Calculations on a single Mo adatom at an A step (with a square microfacet) of Au(111) with r2SCAN+rVV10 (remark: this method missed its lab check on metal adatoms; one such structure, met by chance) yield an adsorption energy relative to the gas-phase atom after incorporation into or restructuring of the surface of -4.517 eV. With r2SCAN+rVV10, we obtain for an isolated Ru adatom at the B-type step (triangular microfacet) on Ag(111) (remark: this method missed its lab check on metal adatoms; one such structure, met by chance) an adsorption energy relative to the gas-phase atom after incorporation into or restructuring of the surface of -3.979 eV.